First-principles data

| crystal | space group | system | theory | remark | result |
|---|---|---|---|---|---|
| MoWO6 | P4mm | Nb substituting for W, 1 in 4 | LAK | doubtful: it includes the strain energy of another functional's geometry | substitution energy E_sub -0.1 eV |
| 1T-titanium(IV) sulfide | - | Sn incorporated on the S sublattice, sublattice concentration 1/18 | r²SCAN+rVV10 | - | lattice parameter a 3.394 Å; c lattice constant 5.776 Å; ⟨dNN⟩ (dopant site, 3-fold coordination) 2.775 Å; relative variation of the volume per atom -0.323 % |
| Pb2HfNbO6 | I4mm | - | r2SCAN | - | lattice parameter a 5.809 Å; c lattice constant 8.183 Å |
| orthorhombic W3VN4 | Pmm2 | Mo incorporated on the W sublattice (site 1 of 3), sublattice concentration 1/12 | HSE06 | doubtful: the cell isn't fully relaxed | D(E) averaged from about 0.4 eV below to about 0.4 eV above EF 0.407 states/eV per atom |
| tetragonal MgCa2Sr2 (100) surface | I4/mmm | d_slab = 4.2 Å | r2SCAN | doubtful | D(E) averaged from about 0.2 eV below to about 0.2 eV above EF 1.435 states/eV per atom |
| Heusler AlCu2Ti | - | Pd incorporated on the Cu sublattice, sublattice concentration 1/16 | r²SCAN-L | doubtful: it includes the strain energy of another functional's geometry | substitution energy E_sub -0.9 eV |
| rhombohedral Ag2Au2Mg3 (0001) surface | R-3m | d_slab = 6.7 Å | r2SCAN | - | surface energy σ 1.0 J/m² |
| rhombohedral PtLa8As3Te4 | R-3m | - | r2SCAN | - | D(E) averaged from about 0.4 eV below to about 0.4 eV above EF 0.607 states/eV per atom |